{"compound": "cubic strontium ruthenium aluminum oxide (Sr2RuAlO6)", "space_group": "Fm-3m, #225", "system": "(001) plane strained biaxially by +0.5%", "method": "HSE12s", "remark": "not the ground state; without LO-TO splitting", "maximum zone-center phonon frequency (no LO-TO splitting) [cm-1]": 860}
{"compound": "orthorhombic cesium silver iodide (CsAg2I3)", "space_group": "Immm, #71", "method": "WC", "remark": "without LO-TO splitting", "maximum zone-center phonon frequency (no LO-TO splitting) [cm-1]": 130}